Computed values

With DFT (LDA), we obtain for Mo3Si4Ge2 (C2, monoclinic) (remark: doubtful: it includes the strain energy of another functional's geometry) an energy of mixing ΔE_mix (reference states: MoSi2 and MoGe2, both in space group P6222) of 20.93 meV atom⁻¹.